## amorphous In-Ga-Zn oxide (In:Ga:Zn = 2:3:1), O atom (bonded to 3 In; 2.18 Å from the defect) at an O vacancy (charge +2; the missing O was bonded to 2 In, 1 Ga and 1 Zn; nearest metals In at 2.1 Å, Ga at 2.2 Å, In at 2.3 Å, Zn at 2.6 Å and In at 3.2 Å)
r2SCAN results
remark: such values missed their lab check; a learned potential made the glass
¹⁷O QCC (C_Q): 6.30 MHz
asymmetry η<sub>Q</sub> of the quadrupole coupling tensor: 0.22